Calculated properties

single Au atom adsorbed on Ta(100) by r2SCAN+rVV10 => minimum adatom–Ta distance in the ground-state adsorption geometry 2.83 Å, vertical distance above the outermost atom of the clean surface, at the minimum-energy site 1.75 Å, net Bader charge at the lowest-energy adsorption site -0.94 e, size of the adatom's Hirshfeld spin moment at its lowest-energy binding site 0.00 Bohr magnetons